DFT results

FePTe3, isolated sheet
functional: HSE06
calculated band-gap energy: 1.15 eV

(11-20) trigonal CdHgZnSe3 surface (space group P3m1), 4.2 Å thick layer
functional: HSE06
calculated band-gap energy: 2.62 eV

(11-20) trigonal CaCd2As2 surface (space group P-3m1), 8.7 Å thick layer
functional: WC
calculated band-gap energy: 0.57 eV

monoclinic Te2Se (space group C2)
functional: LDA+SOC
calculated band-gap energy: 0.00 eV

(11-20) rhombohedral Li4AgCuSb2 surface (space group R3m), 11.5 Å thick layer
functional: PBE0+D3(BJ)-ATM
calculated band-gap energy: 1.25 eV

(100) orthorhombic In4GaP5 surface (space group Imm2), 6.1 Å thick layer
functional: PBE
calculated band-gap energy: 0.60 eV
measured: bulk Ga0.2In0.8P (alloy, F-43m): band gap = 1.54 eV (single crystal, 300 K, direct, absorption)

InGaNAs (space group P3m1), (11-20) surface, 5.6 Å film
functional: PBEsol
calculated band-gap energy: 0.46 eV

rhombohedral LiBiTi2O6 (space group R3)
functional: GW (G0W0@PBE)
calculated band-gap energy: 3.98 eV

(0001) rhombohedral InGaO3 surface (space group R-3), 14.3 Å thick layer
functional: PBE0@PBE
calculated band-gap energy: 3.77 eV
measured: bulk InGaO3 (β-Ga2O3 type, C2/m): band gap = 3.3 eV (approximate)

(11-20) trigonal CrMoCN surface (space group P3m1), 8.4 Å thick layer
functional: PBEsol
remark: doubtful
calculated band-gap energy: 0.00 eV

monoclinic TiBr3Cl (space group P2)
functional: rSCAN
calculated band-gap energy: 2.02 eV

trigonal Sc2BAlN4 (space group P3m1)
functional: TPSS
calculated band-gap energy: 2.67 eV

(010) monoclinic CdHgZnTe3 surface (space group Cm), 9.2 Å thick layer
functional: HSE06@PBE
calculated band-gap energy: 1.78 eV

(110) CsCl-type TiZn surface, 11.0 Å thick layer
functional: PBEsol
calculated band-gap energy: 0.00 eV

(100) D022 NbPd3 surface (space group I4/mmm), 7.8 Å thick layer
functional: PBE
calculated band-gap energy: 0.00 eV

(100) orthorhombic PbGeSSe surface (space group Pmn2_1), 10.2 Å thick layer
functional: HSE06
calculated band-gap energy: 0.87 eV